Calculated properties

Within ωB97X-D3(BJ), the reactant complex of the gas-phase ligand exchange Nb(N(CH3)2)5 + AlH(CH3)2 → NbH(N(CH3)2)4 + Al(N(CH3)2)(CH3)2 (singlet) is found to have an Al-N bond distance (bond that forms during the reaction) of 1.93 angstrom and an aluminum-nitrogen bond order from Mayer analysis for the bond that the reaction forms of 0.60.
the reactant complex of the gas-phase ligand exchange Ti(N(CH3)2)3Cp + AlCl3 → Ti(N(CH3)2)2CpCl + Al(N(CH3)2)Cl2 (multiplicity: singlet) was studied in ωB97X-D3(BJ), where its Al-N bond distance (bond that forms during the reaction) equals 1.94 angstrom and its aluminum-nitrogen bond order from Mayer analysis for the bond that the reaction forms equals 0.66.